Calculated properties

r²SCAN+rVV10 run on La6Sb3P2Te in C2/m finished: ε2^inter(0.5 eV) = 0.75, ε2^inter(0.75 eV) = 0.43, ε2^inter(1 eV) = 1.1, ε2^inter(1.25 eV) = 3.7, ε2^inter(1.5 eV) = 7.7, ε2^inter(2 eV) = 7.7
r2SCAN meta-GGA run on tetragonal LiEuCo4P4 in P4/mmm, tetragonal finished: ε2^inter(0.5 eV) = 46, ε2^inter(0.75 eV) = 31, ε2^inter(1 eV) = 30, ε2^inter(1.25 eV) = 24, ε2^inter(1.5 eV) = 19, ε2^inter(2 eV) = 15
r2SCAN meta-GGA run on In3Ga3Sn in R-3 finished: ε2^inter(0.5 eV) = 220, ε2^inter(0.75 eV) = 135, ε2^inter(1 eV) = 95, ε2^inter(1.25 eV) = 72, ε2^inter(1.5 eV) = 53, ε2^inter(2 eV) = 24
r2SCAN meta-GGA run on SrCaCu in C2/m finished: ε2^inter(3 eV) = 3.4, ε2^inter(5 eV) = 2.1
r2SCAN meta-GGA run on hexagonal Sr2YZn6 in P6/mmm, hexagonal finished: ε2^inter(3 eV) = 4.0, ε2^inter(5 eV) = 5.3
r2SCAN meta-GGA run on tetragonal TmRh2Ge2 in I4/mmm, tetragonal finished: ε2^inter(0.5 eV) = 47, ε2^inter(0.75 eV) = 39, ε2^inter(1 eV) = 30, ε2^inter(1.25 eV) = 24, ε2^inter(1.5 eV) = 20, ε2^inter(2 eV) = 16
r2SCAN meta-GGA run on orthorhombic TiW in Pmmn, orthorhombic finished: ε2^inter(0.5 eV) = 75, ε2^inter(0.75 eV) = 60, ε2^inter(1 eV) = 40, ε2^inter(1.25 eV) = 30, ε2^inter(1.5 eV) = 30, ε2^inter(2 eV) = 23
r2SCAN meta-GGA run on La2AgGa10 in I4/mmm finished: ε2^inter(3 eV) = 19, ε2^inter(5 eV) = 6.0
r2SCAN meta-GGA run on tetragonal Zn2Al in I4/mmm, tetragonal finished: ε2^inter(3 eV) = 9.5, ε2^inter(5 eV) = 1.5
r2SCAN meta-GGA run on tetragonal TaNb6Ru in I4/mmm, tetragonal finished: ε2^inter(0.5 eV) = 112, ε2^inter(0.75 eV) = 85, ε2^inter(1 eV) = 55, ε2^inter(1.25 eV) = 39, ε2^inter(1.5 eV) = 35, ε2^inter(2 eV) = 29
r2SCAN meta-GGA run on tetragonal Mg3Ag7Zn2 in I4/mmm, tetragonal finished: ε2^inter(3 eV) = 6.2, ε2^inter(5 eV) = 2.9
r2SCAN meta-GGA run on monoclinic CoInSn3 in C2/m, monoclinic finished: ε2^inter(0.5 eV) = 57, ε2^inter(0.75 eV) = 46, ε2^inter(1 eV) = 43, ε2^inter(1.25 eV) = 42, ε2^inter(1.5 eV) = 48, ε2^inter(2 eV) = 44
r2SCAN meta-GGA run on cubic LiPdGa2 in Fm-3m, cubic finished: ε2^inter(3 eV) = 17, ε2^inter(5 eV) = 5.9
r²SCAN+rVV10 run on Ca5GaBi6 in C2/m finished: ε2^inter(3 eV) = 9.4, ε2^inter(5 eV) = 6.7
r²SCAN+rVV10 run on monoclinic ordered Y3AsTe0.5Se1.5 in C2/m, monoclinic finished: ε2^inter(0.5 eV) = 82, ε2^inter(0.75 eV) = 22, ε2^inter(1 eV) = 8.5, ε2^inter(1.25 eV) = 4.7, ε2^inter(1.5 eV) = 2.9, ε2^inter(2 eV) = 1.7
r2SCAN meta-GGA run on cubic Ba2IrAuZn6 in Fm-3m, cubic finished: ε2^inter(0.5 eV) = 12, ε2^inter(0.75 eV) = 10, ε2^inter(1 eV) = 19, ε2^inter(1.25 eV) = 6.1, ε2^inter(1.5 eV) = 5.9, ε2^inter(2 eV) = 12
r2SCAN meta-GGA run on tetragonal Ba2BiCuO6 in I4/mmm, tetragonal finished: ε2^inter(3 eV) = 3.8, ε2^inter(5 eV) = 1.5
r2SCAN meta-GGA run on orthorhombic Cu2Au5Al in Pbam, orthorhombic finished: ε2^inter(3 eV) = 8.5, ε2^inter(5 eV) = 5.0
r2SCAN meta-GGA run on tetragonal Ag2AuSb in I4/mmm, tetragonal finished: ε2^inter(3 eV) = 9.2, ε2^inter(5 eV) = 5.2
r2SCAN meta-GGA run on orthorhombic Y2RhIrIn4 in Amm2, orthorhombic finished: ε2^inter(3 eV) = 16, ε2^inter(5 eV) = 7.9
r2SCAN meta-GGA run on cubic Sc2CoRh in Fm-3m, cubic finished: ε2^inter(0.5 eV) = 48, ε2^inter(0.75 eV) = 39, ε2^inter(1 eV) = 22, ε2^inter(1.25 eV) = 19, ε2^inter(1.5 eV) = 22, ε2^inter(2 eV) = 19
r²SCAN+rVV10 run on orthorhombic CaSnBi in Cmcm, orthorhombic finished: ε2^inter(3 eV) = 6.9, ε2^inter(5 eV) = 5.4
r2SCAN meta-GGA run on monoclinic Ag5Zn4Ga2 in C2/m, monoclinic finished: ε2^inter(3 eV) = 9.3, ε2^inter(5 eV) = 3.1
r2SCAN meta-GGA run on tetragonal Y2CrAlC in P4/mmm, tetragonal finished: ε2^inter(3 eV) = 15, ε2^inter(5 eV) = 5.0
r2SCAN meta-GGA run on tetragonal Fe2CoPt in P4/mmm, tetragonal finished: ε2^inter(3 eV) = 17, ε2^inter(5 eV) = 6.1
r2SCAN meta-GGA run on orthorhombic PdInSn in Fmmm, orthorhombic finished: ε2^inter(3 eV) = 12, ε2^inter(5 eV) = 6.2
r2SCAN meta-GGA run on orthorhombic Y2Ir in Pnma, orthorhombic finished: ε2^inter(3 eV) = 13, ε2^inter(5 eV) = 9.3
r2SCAN meta-GGA run on hexagonal Sr2LaZn6 in P6/mmm, hexagonal finished: ε2^inter(3 eV) = 3.5, ε2^inter(5 eV) = 5.5
r2SCAN meta-GGA run on tetragonal Y2AgAu3 in P4mm, tetragonal finished: ε2^inter(3 eV) = 12, ε2^inter(5 eV) = 7.2
r²SCAN+rVV10 run on BaZrSe3 in C2221 finished: ε2^inter(0.5 eV) = 2.4, ε2^inter(0.75 eV) = 2.7, ε2^inter(1 eV) = 11, ε2^inter(1.25 eV) = 5.3, ε2^inter(1.5 eV) = 2.3, ε2^inter(2 eV) = 2.7
r2SCAN meta-GGA run on orthorhombic Y2RhSn4 in Amm2, orthorhombic finished: ε2^inter(3 eV) = 16, ε2^inter(5 eV) = 8.7
r2SCAN meta-GGA run on monoclinic Ti4IrAl in C2/m, monoclinic finished: ε2^inter(0.5 eV) = 34, ε2^inter(0.75 eV) = 37, ε2^inter(1 eV) = 39, ε2^inter(1.25 eV) = 40, ε2^inter(1.5 eV) = 37, ε2^inter(2 eV) = 29